Calculated properties

the dissociation of adsorbed N2H4 into adsorbed NH2NH and H on CH2CHCH2-precovered Ru(0001) (2.9 CH2CHCH2 per nm²) (A = 1.02 nm²) was studied in harmonic transition-state theory on rev-vdW-DF2 (remark: this method missed its lab check on clean surfaces' barriers), where its log10(k_f/s⁻¹) at 200 °C equals 7.7, its log10(k_f/s⁻¹) at 300 °C equals 8.7, its log10(k_f/s⁻¹) at 400 °C equals 9.4 and its log10 of the reverse rate coefficient in s⁻¹ per surface site at 300 °C, for unit coverages of the reacting species equals 0.5.